Simulation summary

C1 Ni1 Pt1 Y2 (P4/mmm, tetragonal), neutral C vacancy, 30-atom cell by r²SCAN → mean outward shift of the defect site's first shell of neighbours -0.174 Å, largest shift of a host atom 0.174 Å
Al6 Ge2 Rh1 (P31m, trigonal), neutral Ge vacancy, 54-atom cell by r²SCAN → mean outward shift of the defect site's first shell of neighbours -0.266 Å, largest shift of a host atom 0.378 Å
Ca5 H1 P3 (P6$_{3}$/mcm, hexagonal), neutral Ca vacancy (5-fold site), 36-atom cell by r²SCAN → mean outward shift of the defect site's first shell of neighbours 0.180 Å, largest shift of a host atom 0.311 Å
Ge6 Si5 Sn1 (P2, monoclinic), neutral Sn on the Ge site (next to 4 Si), 24-atom cell by r²SCAN → mean outward shift of the defect site's first shell of neighbours 0.119 Å, largest shift of a host atom 0.128 Å
Cr3 Ga1 Se8 Ti1 (R3m, rhombohedral), neutral Cr vacancy, 26-atom cell by r²SCAN → mean outward shift of the defect site's first shell of neighbours 0.014 Å, largest shift of a host atom 0.219 Å
Cd3 Se4 Te1 Zn2 (Imm2, orthorhombic), neutral Se vacancy (next to 3 Cd and 1 Zn), 30-atom cell by r²SCAN → mean outward shift of the defect site's first shell of neighbours -0.332 Å, largest shift of a host atom 0.738 Å
Nb2 Ta1 W5 (I4/mmm, tetragonal), neutral Nb vacancy, 32-atom cell by r²SCAN → mean outward shift of the defect site's first shell of neighbours -0.037 Å, largest shift of a host atom 0.043 Å
Sc2C3N6 (C2/m), neutral N vacancy (site 2 of 3), 33-atom cell by r²SCAN → mean outward shift of the defect site's first shell of neighbours -0.280 Å, largest shift of a host atom 0.312 Å